Calculated properties

[r²SCAN] La2MgZn4Ga3 [P-4m2]: reflectance (450 nm) = 56 %, reflectance (550 nm) = 55 %, reflectance (633 nm) = 56 %, reflectance (650 nm) = 55 %
[r2SCAN+rVV10] La4P2TeS [#10]: reflectance (450 nm) = 27 %, reflectance (550 nm) = 25 %, reflectance (633 nm) = 16 %, reflectance (650 nm) = 15 %